{"compound": "MoRu4", "space_group": "P-6m2", "system": "-2% (0001) biaxial strain", "method": "DFT (PBEsol)", "unit cell dimension a [Å]": 2.656, "unit-cell parameter c [Å]": 21.84, "calculated density [g cm⁻³]": 12.45, "mean NN distance [Å]": 2.636, "minimum distance from Ru to its nearest neighbors [Å]": 2.626, "longest Ru–X distance (X = first-shell neighbor) [Å]": 2.728}